First-principles data

r2SCAN meta-GGA run on O-site vacancy in the amorphous phase of InGaZnO4, 168-atom sample no. 4 (remark: a learned potential made the glass; not checked against measurements) finished: activation energy for long-range migration out of the deepest trap site, charge +2 = 1.48 eV